According to DFT (PBEsol), a (100)-cut slab of Al3Ta2 (slab thickness of about 9 Å) has a density of states within about 0.2 eV of the Fermi level of 0.410 states/eV per atom.
According to hybrid DFT (HSE06), K2O3SW [P-1] has a lattice constant a of 13.04 Å, a lattice constant b of 6.240 Å and a lattice constant c of 7.803 Å.
At the r2SCAN+D3(BJ)-ATM level, neutral antisite selenium on the antimony sublattice (site 3 of 4) in a sheet of Bi2Sb4SeTe8 (periodic cell with 30 atoms) (remark: doubtful) shows a net spin moment of the cell of 0.333 μB and a largest spin moment on one atom of 0.072 μB.
At the SCAN+rVV10 level, CsCdTlCl6 [P312] (remark: doubtful) shows a hole mass (harmonic mean over directions) of 4.400 m_e.
According to DFT (PBEsol), substitutional indium on the hafnium site in Co2HfSi2 [I4/mmm] (dopant: In, 20%) has a density of states within about 0.4 eV of the Fermi level of 0.565 states/eV per atom.
According to DFT (PBEsol), substitutional gallium on the germanium site (site 2 of 7) in ordered Sn0.1875Ge0.4375Si0.375 [Cm] (1-in-14 replacement) (remark: doubtful) has a substitution energy of 0.04 eV.
According to DFT (LDA), a neutral nitrogen monovacancy (site 2 of 3) in N5Ti6 [C2/m] (33-atom host supercell, N-rich regime) (remark: doubtful: it includes the strain energy of another functional's geometry) has a formation energy of 4.87 eV.
According to DFT (r2SCAN), a (11-20)-cut slab of Au3Pt (≈7-Å-thick layer, film plane {110} in the underlying cubic frame, outermost Au exchanged for Pd) has a theoretical band gap of 0.00 eV.
At the DFT (PBEsol) level, Mn substituting for Ti in TiSi2 [P3212] (1 in 9) shows a density of states within about 0.4 eV of the Fermi level of 0.391 states/eV per atom.
According to hybrid DFT (HSE06), chalcopyrite AgGaS2 [I-42d] has a theoretical widest gap near the Fermi level of 2.305 eV and a theoretical gap between filled and empty levels of 2.305 eV. Experimentally, it has a band gap of 2.7 eV (300 K, thermal gap).
According to hybrid DFT (HSE06), Li4CuCl5 [R3m] has a formation energy of -1.70 eV per atom.
At the DFT (LDA) level, the (100) surface plane of Pd5Pt [C2/m] (4.5 Å slab) shows a density of states within about 0.2 eV of the Fermi level of 2.369 states/eV per atom.
At the MACE-MPA-0 (machine-learned potential) level, CuPtZr4 [P4/mmm] shows a lowest optical phonon at the zone centre (negative if imaginary) of 80.32 cm⁻¹.
At the hybrid DFT (HSE06) level, a neutral zirconium monovacancy (11-fold site) in Pd4Sb4Zr3 [P1] (33-atom supercell, referenced to the pure elements) (remark: doubtful: it includes the strain energy of another functional's geometry) shows a formation energy of 3.34 eV.
According to GAM, Cu substituting for Sn in SnO [Pca21] (1 in 16) has a net spin moment of the cell of 0.948 μB and a largest spin moment on one atom of 0.460 μB.
At the DFT (PBEsol) level, the (010) surface plane of NiSi2Zr2 [C2/m] (5.8 Å slab) shows a surface energy of 2.54 J/m².
According to HISS, the (110) surface of NaAg2Cl3 [I4/mmm] (11.0 Å film) has a theoretical smallest direct gap of 4.321 eV.
At the DFT (PBEsol) level, a neutral oxygen monovacancy in O2Pu [Fm-3m] (periodic cell with 24 atoms) shows a net spin moment of the cell of 34 μB and a largest spin moment on one atom of 3.842 μB.
According to hybrid DFT (HSE06), Rb3ScF6 [Fm-3m] has a formation energy of -3.41 eV per atom.
According to DFT (PBEsol), the (111) surface of Mg8SiSn3 [Pm-3m] (7.7 Å film) has a surface energy of 0.54 J/m².
At the DFT (r2SCAN) level, substitutional lead on the iron site in CuAl2-type BFe2 (1-in-16 replacement) shows a lattice constant a of 5.180 Å, a lattice constant c of 4.317 Å, a mean distance from the doped site to its 15 nearest neighbours of 2.649 Å and a change in volume per atom of 5.548 %.
According to HSEsol, Al3Hf3Pd2Rh [P-62m] has a density of states within about 0.2 eV of the Fermi level of 0.420 states/eV per atom.
At the HISS level, Co5Ni7B4 [P1] shows a theoretical band gap of 0.00 eV.
According to rev-vdW-DF2, ordered InTe0.5Se0.5 [P-3m1] has a volume of 33.1 Å³ per atom.